PtTa2 in I4/mmm, No. 139 / AM05 / density of states within about 0.2 eV of the Fermi level 0.959 states/eV per atom / mean Fermi velocity 3.903 10⁵ m/s
AlCu4Y in F-43m, No. 216, at the lattice parameters of ScCu4Al / MS2 / density of states within about 0.2 eV of the Fermi level 0.139 states/eV per atom
MgAg2Zn in Fm-3m / PBEsol / density of states within about 0.2 eV of the Fermi level 0.257 states/eV per atom / mean Fermi velocity 13.53 10⁵ m/s / shear modulus (Hill average) 28.04 GPa / Young's modulus (Hill average) 76.37 GPa / elastic constant C11 102.5 GPa / elastic constant C12 86.85 GPa
1T-platinum ditelluride, +1% strain along the [11-20] axis, no transverse cell relaxation / HSE12+SOC / density of states within about 0.2 eV of the Fermi level 0.295 states/eV per atom / mean Fermi velocity 4.864 10⁵ m/s / energy relative to the unstrained cell 1.216 meV/atom / uniaxial stress, positive in tension 1.542 GPa
NiLaGe in P4/nmm, No. 129 / vdW-DF3-opt1 / density of states within about 0.2 eV of the Fermi level 0.851 states/eV per atom
FeMnNb in Imma, No. 74 / rMS-RPBEl / density of states within about 0.2 eV of the Fermi level 1.193 states/eV per atom
PtSbTe in Pmn21 / r²SCAN / density of states within about 0.2 eV of the Fermi level 0.506 states/eV per atom
PtScY in P4/nmm, No. 129 / HSE06 / density of states within about 0.2 eV of the Fermi level 1.394 states/eV per atom
Ba2CoGa in R3m / rev-vdW-DF2 / density of states within about 0.2 eV of the Fermi level 1.185 states/eV per atom
Cr3C in Immm, No. 71 / MS1 / density of states within about 0.2 eV of the Fermi level 0.873 states/eV per atom / mean Fermi velocity 3.158 10⁵ m/s
CdAuRhY in Pmmm, No. 47 / PBEsol / density of states within about 0.2 eV of the Fermi level 0.604 states/eV per atom / mean Fermi velocity 4.912 10⁵ m/s / shear modulus (Hill average) 23.81 GPa / Young's modulus (Hill average) 66.95 GPa / Drude plasma energy (mean over directions) 5.519 eV / resistivity times mean free path, ρλ (mean over directions) 10.20 10⁻¹⁶ Ω m²
rocksalt indium monotelluride, under uniaxial strain of -3% in the [111] direction / PBEsol / density of states within about 0.2 eV of the Fermi level 0.457 states/eV per atom / mean Fermi velocity 10.08 10⁵ m/s / energy relative to the unstrained cell 3.184 meV/atom / uniaxial stress, positive in tension -1.109 GPa
AgPdO2 in Pmmm, No. 47, -2% biaxial strain parallel to (001) / LAK / density of states within about 0.2 eV of the Fermi level 0.454 states/eV per atom / mean Fermi velocity 3.132 10⁵ m/s / energy relative to the unstrained cell 6.013 meV/atom / mean in-plane stress, positive in tension -3.066 GPa
Pb3Sn3Si2 in P3m1, No. 156 / SCAN+rVV10 / density of states within about 0.2 eV of the Fermi level 0.205 states/eV per atom
Ni4ZnZr in F-43m, No. 216, at 2.5 GPa / LDA / density of states within about 0.2 eV of the Fermi level 0.608 states/eV per atom
Au2CuAl in P4/mmm / PBEsol / density of states within about 0.2 eV of the Fermi level 0.270 states/eV per atom / mean Fermi velocity 10.88 10⁵ m/s / shear modulus (Hill average) 29.52 GPa / Young's modulus (Hill average) 83.36 GPa / elastic constant C11 231.3 GPa / elastic constant C12 89.19 GPa